hydroxylated α-cristobalite SiO2(101) (single silanols, 4.9 OH/nm²), band of the Hf-O stretch of OH bonded to Hf (mixed with the motion of the slab's own bonds; the highest in wavenumber of 3 such; one mode per cell) at the reacting site before the step Hf-O-H* + InMe3 → Hf-O-InMe2* + CH4 (earlier: HfCl4 binds at O-H and loses Cl as HCl, then H2O replaces the grafted group's Cl with OH, releasing HCl (three times)), 1.6 nm² cell by PBEsol -> average interatomic distance in the bonds that stretch 1.915 Å